{"compound": "Al/W co-doped tetragonal Hf0.5Zr0.5O2 (P42/nmc) with 12.5% Al and 6.25% W on the cation sites", "system": "zero pressure, one Hf13Zr13Al4W2O64 SQS", "method": "HSE06 on r²SCAN+rVV10 geometries", "remark": "the same calculation in r2SCAN+rVV10 missed its lab check; the tetragonal cell is distorted, and is tetragonal only on average", "energy difference from the polar Pca2_1 phase, E − E(Pca2_1) [meV per formula unit]": -51.7}
{"compound": "monoclinic (P21/c) HfO2 where La and Y occupy 3.12% and 3.12% of the cation sites and compensating vacancies occupy 1.56% of the O sites", "system": "zero pressure, one Hf30LaYO63 SQS", "method": "PBEsol", "remark": "not checked against measurements", "energy difference from the polar Pca2_1 phase, E − E(Pca2_1) [meV per formula unit]": -40.9}
{"compound": "tetragonal (P42/nmc) phase of Hf0.25Zr0.75O2 doped with Mg on 6.25% of cation sites, with 3.12% of the O sites vacant for charge compensation", "system": "zero pressure, one Zr23Hf7Mg2O62 SQS", "method": "r²SCAN+rVV10", "remark": "this method missed its lab check", "energy difference from the polar Pca2_1 phase, E − E(Pca2_1) [meV per formula unit]": -5.4}
{"compound": "antipolar o-Hf0.5Zr0.5O2 (Pbca) with 6.25% of cation sites occupied by Sc and 3.12% by W", "system": "zero pressure, one Zr15Hf14Sc2WO64 SQS", "method": "LDA", "remark": "not checked against measurements", "energy difference from the polar Pca2_1 phase, E − E(Pca2_1) [meV per formula unit]": -14.0}
{"compound": "P21/c Hf0.5Zr0.5O2 with Se substituting for 1.56% of the anions", "system": "zero pressure, one Hf16Zr16O63Se SQS", "method": "PBEsol", "remark": "not checked against measurements", "energy difference from the polar Pca2_1 phase, E − E(Pca2_1) [meV per formula unit]": -59.6}
{"compound": "P21/c ZrO2 co-doped with 6.25% Ta on the cation sublattice and 3.12% N on the anion sublattice", "system": "zero pressure, one Zr30Ta2O62N2 SQS", "method": "HSE06 on r²SCAN+rVV10 geometries", "remark": "not checked against measurements", "energy difference from the polar Pca2_1 phase, E − E(Pca2_1) [meV per formula unit]": -69.4}
{"compound": "Y/V co-doped tetragonal ZrO2 (P42/nmc) with 3.12% Y and 3.12% V on the cation sites", "system": "zero pressure, one Zr30YVO64 SQS", "method": "r2SCAN", "remark": "the same calculation in r2SCAN+rVV10 missed its lab check", "energy difference from the polar Pca2_1 phase, E − E(Pca2_1) [meV per formula unit]": -1.4}
{"compound": "non-polar orthorhombic (Pbcn) HfO2 with La on 6.25% of the cation sites, compensating vacancies on 1.56% of the O sites and uncompensated vacancies on 1.56% of the O sites", "system": "stress-free, one quasi-random Hf30La2O62 cell", "method": "r²SCAN+rVV10", "remark": "not checked against measurements", "energy difference from the polar Pca2_1 phase, E − E(Pca2_1) [meV per formula unit]": 78.6}